Calculated properties

According to PBEsol+D3, calcium difluoride (CaF2) in Pnnm has an E − E_fluorite of 114.8 meV/atom.
At the LAK level, ZrAgZn in P-6m2 shows an average DOS within approximately ±0.2 eV of the Fermi level of 0.596 states/eV per atom and an avg. Fermi velocity vF of 4.118 10⁵ m/s.